Computed values

formula  symmetry  case  functional  remark  result
AgLiH4N2  Fdd2  -  revPBE  -  harmonic average of the effective mass of holes over crystal directions 1.633 m₀
Bi8O8Te3Se  C2/m  -  r2SCAN+D4  doubtful  harmonic average of the effective mass of holes over crystal directions 0.373 m₀
4H-PbI2  P63mc  sheet, 1 layer  PBE+D3(BJ)  -  harmonic average of the effective mass of holes over crystal directions 1.160 m₀
In4GaB3Al2Sb10  C2  -  r²SCAN  doubtful: the gap is so narrow that the bands may be inverted  harmonic average of the effective mass of holes over crystal directions 0.074 m₀
ordered MoTe0.25S0.75Se  -  ultrathin sheet  LDA  doubtful  harmonic average of the effective mass of holes over crystal directions 0.636 m₀
Tl2O  R-3m  ultrathin sheet, 2 layers  rVV10  -  harmonic average of the effective mass of holes over crystal directions 0.378 m₀
ordered Cd0.25Hg0.25Zn0.5S  Pm  -  PBEsol+D3  -  harmonic average of the effective mass of holes over crystal directions 0.261 m₀
CsRbSnI6  F-43m  -  mBJ  doubtful  harmonic average of the effective mass of holes over crystal directions 0.936 m₀
In2ScGaAl2N6  Cm  -  GGA-PBE  -  harmonic average of the effective mass of holes over crystal directions 0.652 m₀; alloy formation enthalpy from the Cm parent compounds InGaAlN3 and InScAlN3 5.853 meV per atom
CdMgMoWO8  P2  -  LDA  doubtful  harmonic average of the effective mass of holes over crystal directions 1.582 m₀
ordered Mg0.25Zn0.5Cd0.25O  Pm  -  GGA-PBEsol  -  harmonic average of the effective mass of holes over crystal directions 0.440 m₀; Hill shear modulus 31.64 GPa; Hill Young's modulus EH 87.55 GPa; highest phonon frequency at q = 0 for the cell used in the calculation 563.0 1/cm; alloy formation enthalpy from the Amm2 parent compounds MgZn3O4 and MgCd3O4 24.74 meV per atom; Hill-averaged Poisson ratio 0.383
AgBiPCl  R3m  -  r2SCAN+D4  -  harmonic average of the effective mass of holes over crystal directions 0.518 m₀
Mg2ZnCd3O6  Cm  -  GGA-PBEsol  doubtful  harmonic average of the effective mass of holes over crystal directions 0.499 m₀
BiSb3Se4Te2  Pm  -  PBE+D3(BJ)  doubtful: the gap is so narrow that the bands may be inverted  harmonic average of the effective mass of holes over crystal directions 0.117 m₀
BiSbSTe2  R3m  -  LDA (VWN)  -  harmonic average of the effective mass of holes over crystal directions 0.158 m₀
SnSiGeO6  P1  -  GGA-PBE  doubtful  harmonic average of the effective mass of holes over crystal directions 3.872 m₀
ordered Ta0.25Nb0.75N  C2  -  GGA-PBE  doubtful  harmonic average of the effective mass of holes over crystal directions 0.844 m₀
HfZr3P4I4  P3m1  -  PBE+D3(BJ)  -  harmonic average of the effective mass of holes over crystal directions 1.066 m₀; Hill shear modulus 24.06 GPa; Hill Young's modulus EH 57.93 GPa; c11 95.44 GPa; c12 20.93 GPa; c13 7.84 GPa
3R-MoS2  R3m  ultrathin sheet, 4 layers  LDA  -  harmonic average of the effective mass of holes over crystal directions 0.670 m₀
LiAgCo2O4  C2/m  -  GGA-PBEsol  doubtful  harmonic average of the effective mass of holes over crystal directions 3.986 m₀
Sc4In2GaAlN8  Cm  -  WC  doubtful  harmonic average of the effective mass of holes over crystal directions 0.575 m₀
ordered K1.5Na0.5Ag4S3  Cm  -  r²SCAN  -  harmonic average of the effective mass of holes over crystal directions 0.290 m₀; alloy formation enthalpy from the C2/m parent compounds K2Ag4S3 and Na2Ag4S3 7.533 meV per atom
InGaAl4P6  C222  -  GGA-PBEsol  -  harmonic average of the effective mass of holes over crystal directions 0.294 m₀; Hill shear modulus 44.10 GPa; Hill Young's modulus EH 112.4 GPa; highest phonon frequency at q = 0 for the cell used in the calculation 436.6 1/cm; alloy formation enthalpy from the I-4m2 parent compounds GaAl2P3 and InAl2P3 0.713 meV per atom; Hill-averaged Poisson ratio 0.274
ZnIn2Te2Se2  Fmm2  -  PBE+D3(BJ)  -  harmonic average of the effective mass of holes over crystal directions 0.151 m₀; alloy formation enthalpy from the I-42m parent compounds ZnIn2Se4 and ZnIn2Te4 12.04 meV per atom